DFT results

Calculations on Zr$_3$TiO$_8$ (P$\bar{4}$m2) with hybrid DFT (HSE06) yield a theoretical E$_{gap}$ of 3.88 eV.